Simulation summary

Crystal & Case & Functional & Remark & Minimum adsorbate–surface Ru–Ru distance [Å] & Shortest ruthenium–nitrogen distance, from the molecule to an inhibitor [Å] & Height of the precursor's Ru relative to the undisturbed layer's topmost non-H atom [Å] & q$_{Bader}$ of the adsorbed molecule [e] \\
\hline
Ru (0001), bare & (ethylcyclopentadienyl)(pyrrolyl)ruthenium adsorbed on a full inhibitor layer of aniline (bound by aniline → C6H6N* + ½ H2; 1.9 per nm²), A = 1.57 nm² per cell & r²SCAN+rVV10 & the inhibitors move aside, over an unknown barrier & 2.73 & 2.07 & 0.2 & -0.09 \\